Calculated properties

CsLuNiO3 in Cmcm
functional: r2SCAN+U
distance to the convex hull: 78 meV per atom
density: 6.57 g/cc